DFT results

compound  space group  case  method  remark  defect formation energy [eV]
orthorhombic In₇AlP₈  Fmm2  neutral vacant In site (site 2 of 3), 32-atom cell, μ_i = μ_i(pure element)  PBEsol  doubtful  4.1
orthorhombic Ti₃AgCu₄  Pmm2  neutral vacant Cu site (next to 4 Cu and 8 Ti), 32-atom cell, μ_i = μ_i(pure element)  PBEsol  -  1.6
L10 TaIr  -  neutral Ta-on-Ir antisite defect, supercell of 32 atoms, under tantalum-rich conditions  vdW-DF-cx  doubtful: it includes the strain energy of another functional's geometry  0.5
trigonal Ta₂W₃MoN₆  P3m1  neutral Ta-on-Mo antisite defect, 48-atom cell, μ_i = μ_i(pure element)  PET-OMat-S (machine-learned potential)  -  -1.1